Simulation summary

gaseous FeI(CO), name: carbonyliodoiron by ωB97X-D3(BJ) → zero-point vibrational energy 0.224 eV, smallest harmonic wavenumber 26 cm^-1, maximum harmonic wavenumber ν̃_max 2141 cm^-1
gaseous Nb(NtBu)(NEt2)3⁺, doublet, cation of: (tert-butylimido)tris(diethylamido)niobium (TBTDEN) by ωB97X-D3(BJ) → zero-point vibrational energy 14.916 eV